Calculated properties

gaseous SbF2Br, name: bromodifluoroantimony; binary-encounter-Bethe (BEB) theory on G0W0 levels//ωB97X-D3(BJ) (remark: not checked against measurements); total electron-impact ionization cross section at 100 eV: 9.78 Å²; total electron-impact ionization cross section at 200 eV: 7.97 Å²; total electron-impact ionization cross section at 500 eV: 4.81 Å²; total electron-impact ionization cross section at 1000 eV: 2.95 Å²
α-quartz SiO2, Hf-N pair (Hf_{Si}–N_{O}), charge +1, spin 1, about C1 symmetry; DD-PBE0 on HSE06 geometries; integrated spin density summed over all Hf sites: -0.02 electrons; integrated spin density summed over all N sites: 1.88 electrons; integrated spin density summed over all O sites: 0.13 electrons; integrated spin density summed over all Si sites: 0.01 electrons
Rh (fcc) sigma-9 (221)[1-10] symmetric tilt boundary containing Zn, substituting for Rh 0.6 Å from the boundary plane, one solute atom per 0.87 nm²; r²SCAN (remark: this method missed its lab check); segregation energy ΔE_seg from a bulk Rh substitutional site (negative if bound): -0.03 eV
reaction Ru(cymene)(chd)* → Ru(cymene)* + chd* on Ru(10-15) precovered with 5.9 NH per nm², 1.69 nm² cell, chd: 1,3-cyclohexadiene, cymene: p-cymene; RPBE//rev-vdW-DF2 (remark: the layer rearranges into a higher form than its reference, and a lower one may exist; the search may have missed a lower arrangement of the layer; the top lies below the separated reactants or products); transition-state energy relative to the gas-phase reactant: 1.60 eV; transition-state destabilisation relative to the clean surface, both energies referenced to the gas (positive = less stable): 3.43 eV
ZrAl (space group Cmcm), interstitial N next to a vacancy of Al, in a hole beside the vacant site; GGA-PBEsol (remark: not checked against measurements); formation energy relative to that of off-center N on Al's site: -0.06 eV; formation energy above that of the most favorable N site, at the Zr-rich extreme where the formation energy of a native defect falls to zero: 1.14 eV; formation energy above that of the most favorable N site, at the Al-rich extreme where the formation energy of a native defect falls to zero: 2.28 eV; formation energy relative to the most stable N site, at the midpoint of the chemical potential range: 1.71 eV
non-crystalline Ga2O3, O atom (bonded to 3 Ga; 3.71 Å from the defect) at an O vacancy (charge 0; the missing O was bonded to 3 Ga; nearest metals Ga at 1.4 Å, Ga at 1.7 Å, Ga at 2.5 Å, Ga at 3.3 Å and Ga at 3.4 Å); r²SCAN (remark: such values missed their lab check; a learned potential made the glass); ¹⁷O QCC (C_Q): 5.51 MHz; quadrupolar asymmetry: 0.24
Pd_1 on Au(100); GGA-PBEsol (remark: the same calculation in r2SCAN+rVV10 missed its lab check on metal adatoms); atomic adsorption energy with respect to the isolated atom (negative means binding): -3.792 eV
Mo3Si (space group #223), Hf substituting for Mo; r²SCAN (remark: not checked against measurements); heat of solution of hafnium (references: bulk Hf and bulk Mo): -0.13 eV
diffusive transport of zinc in the bulk of iridium; r²SCAN (remark: this method missed its lab check); migration energy of the Zn–vacancy pair on Ir sites: 2.48 eV
adsorbed Zn cluster of size n = 5 on Mo(110), lowest form found, unreacted with the surface; RPBE (remark: the same calculation in r2SCAN+rVV10 missed its lab check); binding energy per atom relative to isolated adatoms (positive = bound): 0.12 eV; energy to remove one atom from the cluster as an isolated adatom: 0.19 eV; formation energy per atom with respect to bulk metal: -0.51 eV; energy released per atom on forming the adsorbed cluster from free gas-phase atoms (positive if exothermic): 1.26 eV; splitting energy into 3-atom + 2-atom adsorbed clusters: 0.27 eV
third transition state in the aqueous cleavage of the Si-F bond of Si(SiH3)3-F (a cluster model of silicon after a halogen's etch) by water, 4 further explicit waters, in pure water, associative path; at this point: Si-F breaks and 3 H transfers; B3LYP-D4/C-PCM; Si–F distance to the leaving group: 2.060 angstrom; unsigned wavenumber of the imaginary mode: 551 cm-1
SnS2 (space group #164), 1T polytype, in shear on (0001) along [2-1-10], other stresses relaxed; r2SCAN+rVV10 (remark: the indices depend on the axes' setting, which may be turned 180° about c from the usual one); gap between the layers (at 0% shear strain): 3.029 Å; gap between the layers (at 1.4% shear strain): 3.031 Å; gap between the layers (at 3.5% shear strain): 3.045 Å; gap between the layers (at 5.2% shear strain): 3.063 Å; gap between the layers (at 6.1% shear strain): 3.074 Å; gap between the layers (at 7% shear strain): 3.086 Å
the aqueous cleavage of the Si-N bond of Si(SiH3)2(NH2)-NHSiH3 (a cluster model of silicon-rich nitride) by HF, 3 further explicit waters, etchant at 1 mol/L, associative path; ωB97M-V/C-PCM//B3LYP-D4 (remark: this method missed its lab check); G_rel of the reactant complex (RC) at 25 °C, with the infinitely separated reactants set to zero: 14.7 kJ/mol; free energy of the Si–F bond-forming transition state TS1 relative to the isolated reactants at 25 °C: 23.1 kJ/mol; relative Gibbs energy of intermediate 1 (adduct, 25 °C, separated reactants = 0): -27.3 kJ/mol; G(TS2, 2 H transfers) − G(separated reactants) at 25 °C: 41.7 kJ/mol; Gibbs energy ΔG of the 2nd intermediate (addition complex) relative to the infinitely separated reactants at 25 °C: 4.8 kJ/mol; G_rel of the product complex (25 °C, reference: infinitely separated reactants): -56.2 kJ/mol
amorphous ternary oxide containing gallium and zinc in a mole ratio of 2 to 1, O atom (neighbours Ga at 1.86 Å (which has 3 O), Zn at 1.92 Å (4 O), Ga at 1.94 Å (5 O); 4.65 Å from the defect) at an O vacancy holding one H (charge 0; as H on metal; the missing O was bonded to 3 Ga; nearest metals Ga at 2.2 Å, Ga at 2.3 Å, Ga at 2.4 Å, Ga at 2.7 Å and Zn at 3.0 Å); HSE06 on r2SCAN geometries (remark: a learned potential made the glass; this form is never the stable one in HSE06); s-orbital spin population in the atom's PAW sphere: 0.009 electrons; p spin population ρp inside the atom's PAW sphere: 0.089 electrons
excess Ag atom dissolved in fluorosilicate glass (SiOF) at 7% F, charge 0, mean over cells' lowest sites; r²SCAN (remark: this method missed its lab check; the glass is a bond-switching model); distance from Ag to its nearest neighbor: 3.09 angstrom
non-crystalline InGaZnO4, O atom (bonded to 2 Ga and 1 Zn; 2.32 Å from the defect) at an O vacancy with one H 3.5 Å away (charge -1; as H on metal; the missing O was bonded to 3 In and 1 Ga; the metals nearest to the vacant site are In at 1.6 Å, In at 1.8 Å, In at 2.2 Å, Zn at 3.5 Å and Ga at 3.6 Å); HSE06 on r2SCAN geometries (remark: such values missed their lab check; a learned potential made the glass; metals trap two of the electrons, and in HSE06 such forms are almost never as stable as charge +1); ¹⁷O QCC (C_Q): 5.79 MHz
clean AlN(10-10) surface, N atom (in C2H6N; bonded to 2 C, and to Al of the surface) of reacted HfCp(NMe2)3 (split into C9H17HfN2 (on Al and N) and C2H6N (on Al)), coverage 0.59 per nm²; r2SCAN ΔSCF on r2SCAN+rVV10 geometries (remark: not checked against measurements; other products may be lower); N 1s core-level shift (CLS) vs. N bonded to 2 C and Hf in gas-phase CpHf(NMe2)3, averaged over 3 such atoms: -0.61 eV; initial-state N 1s binding energy shift vs. N bonded to 2 C and Hf in gas-phase HfCp(NMe2)3, mean of 3 such atoms: 0.11 eV; final-state component of the N 1s XPS shift relative to N with 2 C and Hf neighbors in gaseous cyclopentadienyltris(dimethylamido)hafnium, a mean over 3 such atoms: -0.72 eV
amorphous In-Ga-Zn oxide (In:Ga:Zn = 3:2:1), Ga atom (bonded to 4 O at 1.84 to 1.86 Å), defect-free, quenched sample 4; HSE06 on r2SCAN geometries (remark: such values missed their lab check; a learned potential made the glass); ⁷¹Ga C_Q: -11.2 MHz
a-In–Ga–Zn–O with cation ratio In:Ga:Zn = 5:1:6, In atom (bonded to 5 O; 3.05 Å from the defect) at interstitial H (charge -1; as a hydroxyl; nearest metals Zn at 2.4 Å, In at 2.4 Å, Zn at 2.4 Å, In at 2.5 Å and Zn at 2.9 Å); LAK on r2SCAN geometries (remark: such values missed their lab check, which had only other elements; a learned potential made the glass; the structure isn't a minimum in HSE06; it may ionize in a larger cell; metals trap two of the electrons, and in HSE06 such forms are almost never as stable as charge +1); ¹¹⁵In NQCC (C_Q): 202 MHz
amorphous ternary oxide containing indium and gallium in a mole ratio of 2 to 1, O atom (bonded to 2 In and 1 Ga; 1.49 Å from the defect) at interstitial H (charge +1; as a hydroxyl; nearest metals Ga at 2.4 Å, Ga at 2.4 Å, Ga at 2.4 Å, In at 2.8 Å and In at 2.9 Å); r²SCAN (remark: such values missed their lab check; a learned potential made the glass; the sign means little, as η is near 1); ¹⁷O QCC (C_Q): 2.60 MHz; quadrupolar asymmetry: 0.92
Si46N32C26H28 model of a-SiCN:H at 21 at% H, reaction Si-H + H2 → Si-H + H2 of one molecule with one Si-H bond, at one 1.46 Å bond picked as typical, with the attacked Si bonded to 1 H and 3 N, and the leaving H to 1 Si; rev-vdW-DF2 on r2SCAN+rVV10 geometries (remark: the same calculation in r2SCAN+rVV10 missed its lab check on reaction energies; the glass is a bond-switching model; this glass's gap and easiest reactions may be those of defects; an exchange, so it measures only a rearrangement of the glass); reaction energy (relative to the gas-phase molecule and pristine glass, by-product in the gas phase, negative if exothermic): 0.00 eV
bond scission in Al(CH3)3* to give Al(CH3)2* and CH3* on Al-terminated Al3Ta(110) with a pre-existing Br adlayer of 7.2 atoms per nm², 1.4 nm² cell; rev-vdW-DF2 (remark: this method missed its lab check on clean surfaces' barriers; the layer has a lower arrangement that the search missed; the surface itself rearranges; counts from the reactant's rearranged layer; may include a further rebuilding of the surface; it binds differently on the clean surface; the clean surface's value is doubtful); transition-state destabilisation relative to the clean surface, both energies referenced to the gas (positive = less stable): 0.79 eV
Al3Li (space group #221), Cl at an interstitial site; LAK + defect scattering theory (remark: not checked against measurements; less reliable, as a host atom has left its site); residual resistivity increase per at.% of defects, dilute limit: 14.1 μΩ cm per at.%
single Ru adatom at a densely packed step edge of Pt(100); GGA-PBEsol (remark: the same calculation in r2SCAN+rVV10 missed its lab check on barriers); hopping activation energy on the upper side of the step, on the terrace: 1.307 eV; activation energy for adatom hopping along the foot of the step: 0.952 eV; downhill hopping barrier across the step, from the upper edge: 1.447 eV; EES (hopping), descent saddle relative to terrace saddle: 0.189 eV; energy barrier for an adatom at the upper step edge to descend by exchange with a step-edge atom: 0.500 eV; Ehrlich–Schwöbel barrier via atomic exchange (saddle-point energy at the step minus that on the terrace): -0.758 eV
P6_3mc InN with a substitutional Si_In concentration of 4.5×10²⁰ cm⁻³ (1.39% of In sites), periodic array of neutral dopants, at the undoped r2SCAN lattice, no spin-orbit coupling; TASK on r2SCAN geometries (remark: the same calculation in HSE06 missed its lab check); calculated band-gap change ΔEg for jellium electron doping of the pure host to the same carrier concentration: -0.024 eV; blue shift of the absorption edge of the undoped host at the same electron concentration in jellium: 1.263 eV; Drude effective mass of the pure host with as many conduction electrons on a homogeneous positive background: 0.307 m_e; Drude plasma frequency of the pristine host with the same electron concentration and a uniform compensating background: 1.41 eV
otherwise H-passivated Si(110) surface, reaction Si2H6(g) → Si2H5* + H* (dissociative adsorption) at two top atoms that face each other across a trough (bare Si and bare Si), 1.25 nm² cell; r2SCAN+rVV10 (remark: not checked against measurements); energy of adsorption before reaction, with negative values for bound states: -0.26 eV; ΔE_rxn from the separated reactants to the product: -2.46 eV
amorphous ternary oxide containing gallium and zinc in a mole ratio of 5 to 1, O atom (of a hydroxyl; neighbours Ga at 1.91 Å (which has 4 O), Zn at 1.98 Å (4 O), Zn at 2.24 Å (5 O); H at 1.005 Å; 1.01 Å from the defect) at an O vacancy holding two H (charge +2; as one H on metal and a hydroxyl; the missing O was bonded to 3 Ga; nearest metals Ga at 1.8 Å, Ga at 1.8 Å, Ga at 2.5 Å, Ga at 3.3 Å and Ga at 3.4 Å); HSE06 ΔSCF on r2SCAN geometries (remark: a learned potential made the glass; without the cell's charged background, about 0.2 eV higher per unit of positive charge); ΔEB(O 1s) with respect to the pristine-film O average: 1.33 eV
gas-phase reaction SiF4(thf) → SiF4 + THF, thf: tetrahydrofuran; ωB97M-V//PBE0-D3(BJ) (remark: not checked against measurements); DH_298 (bond dissociation enthalpy): 28.6 kJ/mol; Gibbs free energy change of the reaction at 298 K and 1 bar: -16 kJ/mol
Mg_2/θ-TaN(0001):NH (1 ML, on the next N sites), lowest form found, unreacted with the surface; RPBE (remark: the same calculation in r2SCAN+rVV10 missed its lab check; an idealized termination); binding energy per atom relative to isolated adatoms (positive = bound): -0.05 eV; energy to remove one atom from the cluster as an isolated adatom: -0.11 eV; formation energy per atom with respect to bulk metal: 0.34 eV; energy released per atom on forming the adsorbed cluster from free gas-phase atoms (positive if exothermic): 0.99 eV
amorphous ternary oxide containing indium and gallium in a mole ratio of 1 to 2, Ga atom (with a share of the trapped electrons; neighbours O at 1.92, 1.94, 2.00 and 2.04 Å; nearest metal Ga at 2.49 Å; 3.25 Å from the defect) at interstitial H (charge -1; as a hydroxyl; nearest metals Ga at 2.4 Å, In at 2.6 Å, Ga at 2.7 Å, Ga at 2.8 Å and Ga at 3.1 Å); LAK ΔSCF on r2SCAN geometries (remark: not checked against measurements; a learned potential made the glass; metals trap two of the electrons, and in HSE06 such forms are almost never as stable as charge +1; includes a lasting rearrangement of the glass; without the cell's charged background, about 0.2 eV higher per unit of positive charge); ΔEB(Ga 2p) with respect to the pristine-film Ga average: -0.24 eV
wurtzite GaN (space group #186), Rh at an interstitial site, charge -1, atom: Ga with 2 N at 1.87 to 1.91 Å and 1 Rh at 2.16 Å, 2.2 Å from the defect; r²SCAN; ground-state q_Bader(Ga): 1.20 e; defect-induced change in the Bader charge on gallium: -0.41 e
wz-AlN:Zn,Zr with 8.33% Zn and 8.33% Zr as percentages of all cation sites, (0001) film at +1% biaxial strain, one quasi-random Al40Zn4Zr4N48 cell, lowest unconstrained path found for polarization reversal in 48 formula units; GGA-PBEsol (remark: not checked against measurements); ΔEsw (switching barrier): 77.3 meV per formula unit